Calculated properties

With DFT-r2SCAN, we obtain for Y3Sc (space group P-6m2) an electric field gradient V_zz at Sc of 0.62 ×10²¹ V/m², a scandium electric field gradient (EFG) asymmetry parameter of 0.00, a magnitude of e²qQ/h at the Sc site of 3.31 MHz and a highest pure quadrupole resonance frequency of scandium of 0.710 MHz.